Computed values

## Ca2MgMn2As2O2 (space group I4/mmm, no. 139)
DFT (r2SCAN) results
μ_0M (r2SCAN): 0.00 T